First-principles data

PbGeO2, isolated sheet; rev-vdW-DF2; hole mass (harmonic mean over directions) 1.601 m_e
monoclinic Ga5AlP6 (Cm); PBE+D3; hole mass (harmonic mean over directions) 0.226 m_e
GaTe, sheet, -0.75% biaxial strain in its plane; WC; hole mass (harmonic mean over directions) 2.203 m_e
P-AuBr; r²SCAN+rVV10 (remark: doubtful); hole mass (harmonic mean over directions) 0.704 m_e